Simulation summary

Task: estimate the DFT (r2SCAN) result for Pt3Cd7 (Im-3m) (on the lattice of Pt3In7).
Answer: density of states within about 0.4 eV of the Fermi level 0.370 states/eV per atom

Q: What does DFT (LDA) give for copper cobalt tin selenide (No. 42) (ε_[001] = -1.5%, uniaxial)?
A: The density of states within about 0.4 eV of the Fermi level is 0.549 states/eV per atom and the largest spin moment on one atom is 1.710 μB.

Task: estimate the DFT-PBEsol result for 4H-barium ruthenate (remark: doubtful).
Answer: density of states within about 0.4 eV of the Fermi level 0.587 states/eV per atom

Task: estimate the DFT-PBEsol result for HfSi5C3Ge3 (No. 6).
Answer: density of states within about 0.4 eV of the Fermi level 0.298 states/eV per atom